Computed values

hafnium(IV) oxide [No. 29], decohesion between adjacent (010) planes, polar orthorhombic structure, axes b < c < a, cut between atomic planes 0.71 Å apart, with O outermost on both sides
functional: r2SCAN meta-GGA
surface broken bond density Db: 15.1 per nm²
constrained (uniaxial-strain) modulus M normal to the plane: 430 GPa